First-principles data

Ga2GeTe (I-42d, #122) / r2SCAN and r2SCAN+rVV10 / frequency of the highest polar LO mode 299 cm^-1
HgCd2Te2Se (Cmc21, #36) / r2SCAN and r2SCAN+rVV10 / frequency of the highest polar LO mode 195 cm^-1
DyNbO4 (I41/a, #88) / r2SCAN / frequency of the highest polar LO mode 830 cm^-1
TiFeRuGe (F-43m, #216) / r2SCAN / frequency of the highest polar LO mode 350 cm^-1
In2Ru2O7 (Fd-3m, #227) / PBEsol+U / frequency of the highest polar LO mode 707 cm^-1
KMo2O2Cl7 (C2/c) / r2SCAN+U+rVV10 and HSE06 / frequency of the highest polar LO mode 1048 cm^-1
La3FeAlS7 (P63, #173) / r2SCAN and HSE06 / frequency of the highest polar LO mode 495 cm^-1
BaVF5 (P212121, #19) / r2SCAN+U and HSE06 / frequency of the highest polar LO mode 635 cm^-1
Sr2Fe2OS2F2 (I4/mmm, #139) / r2SCAN and HSE06 / frequency of the highest polar LO mode 544 cm^-1
C16H12CoN8 (P-1, #2) / r2SCAN+rVV10 and HSE06 / frequency of the highest polar LO mode 3516 cm^-1
Cu2ZnSnS4 (P-42c) / r2SCAN / frequency of the highest polar LO mode 357 cm^-1
ZnScRhO4 (Imma, #74) / r2SCAN / frequency of the highest polar LO mode 660 cm^-1